Within PBE, the (110) surface of BeFeNi2 (space group P4/mmm) (7.2 Å film) is found to have an average nearest-neighbour interatomic distance of 2.290 Å, a geometric slab thickness excluding atomic radii of 5.345 Å and a shortest interatomic distance d_min of 2.204 Å.
The (110) surface of Rh2CdPb3 (space group Fmm2) (7.5 Å film) was studied in PBE, where its average nearest-neighbour interatomic distance equals 2.775 Å, its geometric slab thickness excluding atomic radii equals 6.804 Å and its shortest interatomic distance d_min equals 2.701 Å.